DFT results

| formula | case | theory | remark | spin-up minus spin-down s-electron count in the atomic PAW sphere [electrons] | p spin population ρp inside the atom's PAW sphere [electrons] |
|---|---|---|---|---|---|
| amorphous InGaZnO4 (cooled at 3 K/ps) | O atom (neighbours Ga at 1.94 Å (which has 5 O), Ga at 1.99 Å (5 O), Zn at 2.06 Å (4 O), In at 2.22 Å (6 O); H at 2.24 Å; 2.24 Å from the defect) at interstitial H (charge 0; as H on metal; nearest metals In at 2.0 Å, Ga at 2.1 Å, Ga at 2.7 Å, Ga at 2.7 Å and In at 2.8 Å) | HSE06 on r2SCAN geometries | a learned potential made the glass; the structure isn't a minimum in HSE06; this form is never the stable one in HSE06 | 0.002 | 0.069 |